Computed values

compound & space group & system & theory & remark & energy of substitution [eV] \\
\hline
La₃Ir₇Pt₂ & C2/m & Ce replacing La (16-fold site), 1 in every 9 substituted & DFT (r2SCAN) & - & -0.4 \\
stannite CZTSe & - & Au replacing Cu, 1 in every 8 substituted & r²SCAN+rVV10 & - & 0.9 \\
CaBi2O4 & C2/m & Sb substituting for Bi, 1 in 8 & MACE-MPA-0 (machine-learned potential) & - & -0.4 \\
Pt₃Pd₇ & P1̄ & Cu replacing Pd (site 1 of 4), 1 in every 21 substituted & optB88-vdW & doubtful: it includes the strain energy of another functional's geometry & -0.3 \\
ordered Sn₀.₅Ge₂.₅C & Cm & N replacing C (next to 2 Ge and 2 Sn), 1 in every 8 substituted & hybrid DFT (HSE06) & doubtful: it includes the strain energy of another functional's geometry & 0.0 \\
Hf₆CN & P3̄1c & Ti replacing Hf, 1 in every 24 substituted & hybrid DFT (HSE06) & - & 0.2 \\
HfZr₄TiN₆ & P3m1 & Mo replacing Zr (site 1 of 4), 1 in every 16 substituted & hybrid DFT (HSE06) & - & 3.2 \\
Au₂Cu & I4/mmm & Pd replacing Au, 1 in every 18 substituted & DFT (LDA) & doubtful: it includes the strain energy of another functional's geometry & -0.4 \\
Sr₂LaTaO₆ & P2₁/c & Ba replacing La, 1 in every 4 substituted & PET-OMat-S+D3(BJ) (machine-learned potential) & - & 3.7 \\
Au3Cu & Pm-3m & Ni substituting for Au, 1 in 24 & DFT (r2SCAN) & - & 0.3 \\
hexagonal Mn₃Ge & P6₃/mmc & Ir replacing Ge, 1 in every 6 substituted & DFT (LDA) & doubtful: it includes the strain energy of another functional's geometry & -0.1 \\
KMgTlSiTe₄ & I222 & Br replacing Te, 1 in every 16 substituted & r²SCAN+D3(BJ)-ATM & doubtful: it includes the strain energy of another functional's geometry & -0.3 \\
ordered CdS₀.₅Se₀.₅ & Pmm2 & Ga replacing Cd (site 5 of 6), 1 in every 16 substituted & PET-OMat-S (machine-learned potential) & - & 0.5 \\
MgTi4InC2 & P-6m2 & Au substituting for Mg, 1 in 4 & DFT (r2SCAN) & - & -1.0 \\
Zn2SiO4 & I-42d & Ru substituting for Zn, 1 in 16 & r²SCAN+rVV10 & - & 4.8 \\
magnesium metasilicate perovskite & - & Co replacing Mg, 1 in every 8 substituted & DFT (r2SCAN) & - & 4.2 \\
Sc3MnS6 & R3 & La substituting for Sc (site 1 of 3), 1 in 9 & SevenNet-0 (machine-learned potential) & - & -0.4 \\
In₃Ga₃Al₂Sb₈ & Cm & Pb replacing Ga (site 1 of 3), 1 in every 9 substituted & DFT-PBEsol & doubtful & 0.8 \\
Sc₂AuAg₃ & P4mm & Cd replacing Ag (next to 5 Ag and 5 Sc), 1 in every 12 substituted & MACE-MPA-0 (machine-learned potential) & - & 0.2 \\
Sc2Ir6B & Fm-3m & Ti substituting for Sc, 1 in 8 & PET-OMAD-S (machine-learned potential) & - & 0.1 \\
cubic BaNbO₃ & - & Gd replacing Nb, 1 in every 7 substituted & DFT (r2SCAN) & doubtful & -1.7 \\
VW₂CN₂ & P6̄m2 & Zr replacing W, 1 in every 8 substituted & r²SCAN+SOC & - & -1.6 \\
BeHg₅Te₆ & Cm & Ga replacing Hg (site 1 of 3), 1 in every 15 substituted & r²SCAN+D3(BJ)-ATM & - & 0.2 \\
B1 scandium nitride & - & Nb replacing Sc, 1 in every 16 substituted & PET-MAD-S 1.6 (machine-learned potential) & - & 1.5 \\
LaPd₄Se₂ & P4₂/mnm & Cl replacing Se, 1 in every 8 substituted & SCAN & doubtful: it includes the strain energy of another functional's geometry & 0.5 \\
MoGa₃ & P4₂/mnm & Li replacing Ga (3-fold site), 1 in every 24 substituted & hybrid DFT (HSE06) & - & 1.5 \\
Bi₂MnNiO₆ & P2₁/c & Sn replacing Bi, 1 in every 8 substituted & DFT-PBEsol & - & 0.0 \\
InGa₄P₃As₂ & I4̄m2 & O replacing As, 1 in every 6 substituted & hybrid DFT (HSE06) & doubtful: it includes the strain energy of another functional's geometry & -0.7 \\
9R-barium ruthenate & - & La replacing Ba (site 2 of 2), 1 in every 6 substituted & DFT (r2SCAN) & - & -1.2 \\
RbK₃Au₂P₂ & Pm & Cs replacing K (site 2 of 3), 1 in every 12 substituted & PET-MAD-S 1.6 (machine-learned potential) & - & 0.2 \\
CsSrN9 & C2/c & C substituting for N (site 2 of 5), 1 in 36 & r²SCAN+D4 & doubtful: it includes the strain energy of another functional's geometry & 2.6 \\
Ba₂RhAgN & P4/mmm & Au replacing Ag, 1 in every 6 substituted & GAM & doubtful: it includes the strain energy of another functional's geometry & -0.9 \\